r²SCAN predicts that Hf2Ni3Ag (P4mm) has a ħω_p (intraband, unscreened) of 4.10 eV, a minimum unscreened plasma energy over polarizations of 3.21 eV, a first (lowest) plasmon energy of 12.90 eV, an αs (opaque sample) of 51 %, a T_vis of a 10 nm film of 30 % and a hyperbolic spectral bandwidth Δ(ħω) of 0.00 eV.

r²SCAN+rVV10 gives TiNbSe4 (P2/m) a ΔEf of -1.13 eV per atom.

r²SCAN gives BaCaAg (I4mm) a volume per atom of 36.7 Å^3/atom.

r²SCAN gives Sc₄Ru₃Al (R-3m) a color coordinate L* of 73, an a* value of 3, a yellowness (b*) of 3 and a chroma C* of 4.

r²SCAN gives RbZn₄AsP₂ (P4/mmm) a per-atom electron population of the occupied Rb(4p) states of 6.0, a centroid of the occupied Rb 4p PDOS (E_VBM = 0) of -11.92 eV, a per-atom electron population of the occupied Zn(3d) states of 10, a centroid of the occupied Zn 3d PDOS (E_VBM = 0) of -7.52 eV, a per-atom electron population of the occupied As(4s) states of 1.8 and a centroid of the occupied As 4s PDOS (E_VBM = 0) of -11.27 eV.

r²SCAN gives NaLa(SO₄)₂·H₂O (P3₁21) an unsigned quadrupole coupling constant (QCC) of La of 24.0 MHz, a highest-frequency La NQR line of 5.12 MHz, a Vzz at the H nucleus of 4.15 ×10²¹ V/m², a H quadrupolar asymmetry parameter ηQ of 0.12, an unsigned quadrupole coupling constant (QCC) of H of 0.287 MHz and a highest-frequency H NQR line of 0.224 MHz.

r²SCAN predicts that MgPd3Zn2 (P4/mmm) has a Bader partial charge averaged over Mg sites of 1.58 e, a Bader partial charge averaged over Pd sites of -0.83 e and a Bader partial charge averaged over Zn sites of 0.46 e.

r²SCAN+rVV10 gives BaSrAuAl (R3m) a density of states at the Fermi level with spin-orbit coupling of 0.77 per eV per atom.

r²SCAN gives Gd₂AlGe₆ (C2/m) a density of states at the Fermi level of 0.25 per eV per atom.

r²SCAN+rVV10 gives TlPt₂S₃ (R-3m) an electron effective mass of 0.48 mₑ.

r²SCAN gives TaNbB (Cmcm) an absorption cross section per unit volume of a small sphere in water from 400 to 700 nm of 12 μm²/μm³ and an absorption cross section per unit volume of a small sphere in water from 700 to 1350 nm of 5.9 μm²/μm³.

r²SCAN gives CsC8 (P6222) a bulk modulus B0 of 104 GPa.

r²SCAN shifted to the HSE06 gap predicts that Th4PaO10 (I4/m) has a static index of refraction (electronic only) of 2.11, an optical dielectric constant of 4.44, a refractive index at a wavelength of 589 nm of 2.28, an optical anisotropy Δn in the long-wavelength limit of 0.078, a birefringence value (Δn) at λ = 589 nm of 0.298 and a direct absorption edge (α = 1 μm⁻¹) of 2.26 eV.

r²SCAN gives Mg₂Ir₃Sn (P-3m1) a modulus of elasticity in shear of 101 GPa, an elastic modulus (E) of 256 GPa, a Poisson's coefficient ν of 0.27, a volumetric mass density of 13.4 g/cc, a hydrostatic bulk modulus of 185 GPa and a universal elastic anisotropy (AU) of 0.20.

r²SCAN+rVV10 predicts that In₉SnTe₆ (I4/m) has a Sn–Te nearest-neighbor distance of 3.09 Å and an In–Te nearest-neighbor distance of 3.16 Å.

r²SCAN + spin-orbit coupling gives Ac₂NSeBr (C2/m) a valence-band spin-splitting energy of 0.00 meV, a valence-band spin-splitting coefficient α of 0.00 eV Å, a conduction-band spin splitting Δc of 0.00 meV and a CB spin-splitting coefficient α of 0.00 eV Å.